DFT-PBEsol gives InZr2 (Cmcm) an E_f of -0.28 eV per atom. DFT-r2SCAN gives In4Sc2Ca (I4/mmm) an E_f of -0.53 eV per atom.